Calculated properties

When an O atom (bonded to C, and to Hf of the surface; O-C 1.27 Å, O-surface Hf 2.26 Å) of intact adsorbed Co(CO)3(NO) on hydroxylated (-111) surface of monoclinic HfO2 with 2.3 terminal and 2.3 bridging OH groups per nm² (coverage 0.76 × 10¹⁴ cm⁻²) is calculated with r2SCAN ΔSCF on r2SCAN+rVV10 geometries (remark: its lab check passed, but had no case like this; a bond of the surface opens), the EB(O 1s) (adsorbate-free surface E_vac = 0, calibrated to one experimental line) is 536.59 eV, the XPS chemical shift of O 1s from the substrate component is 1.38 eV, the O 1s XPS shift due to initial-state effects, measured from the substrate's own peak is 0.81 eV and the ΔBE_final(O 1s) vs. substrate peak is 0.57 eV.